Computed values

| crystal | space group | system | theory | result |
|---|---|---|---|---|
| Cd$_{2}$ZnN$_{2}$ | I4/mmm, no. 139 | - | GGA-PBEsol | cell length a 3.377 Å; c-axis lattice parameter 12.69 Å; D$_{calc}$ 7.303 g/cm^3; average nearest-neighbor distance ⟨d$_{NN}$⟩ 2.064 Å; average nearest-neighbor distance around Zn (CN = 2) 1.839 Å |
| ZrSnS$_{2}$TeSe | P3m1, no. 156 | SL with (m, n) = (2, 2) | PBE+D3(BJ) | cell volume per atom 24.7 A^3/atom |